First-principles data

Within DFT-LDA, Sn-doped polar orthorhombic Hf$_{0.5}$Zr$_{0.5}$O$_{2}$ (Pca2₁) with Sn on 6.25% of cation sites ((111) layer strained biaxially by -2%, random alloy modelled by a single Hf$_{15}$Zr$_{15}$Sn$_{2}$O$_{64}$ SQS, no domain walls, long axis as 1 and polarization direction as 3, fluorite taken as the nonpolar reference) (remark: not checked against measurements) is found to have an elastic tensor component C$_{11}$ of 448 GPa, an elastic tensor component C$_{22}$ of 416 GPa, an elastic tensor component C$_{33}$ of 381 GPa, an elastic tensor component C$_{23}$ of 143 GPa, an elastic tensor component C$_{13}$ of 146 GPa and an elastic tensor component C$_{12}$ of 195 GPa.